Simulation summary

crystal & space group & method & remark & theoretical band-gap energy [eV] \\
\hline
La$_2$AlP$_3$ (lanthanum aluminum phosphide) & C2/c & HSE06 & - & 1.07 \\
Ba$_4$MnPu$_3$O$_{12}$ (barium manganese plutonium oxide) & Fmm2 & HSE06 & - & 2.46 \\
cubic mercury difluoride & - & HSE06 & - & 2.90 \\
Sc$_4$CuC$_2$Bi & P$\bar{6}$m2 & r²SCAN & - & 0.00 \\
C$_{17}$H$_{11}$NO & Pc & HSE06 & - & 2.37 \\
Sc$_2$MoC$_3$ (scandium molybdenum carbide) & Pbam & HSE06 & - & 0.00 \\
InCr$_2$Se$_4$ (indium chromium selenide) & Fd$\bar{3}$m & HSE06 & - & 0.00 \\
Ho2O2(CN2) & P-3m1 & HSE06 & 4f levels left out & 5.21 \\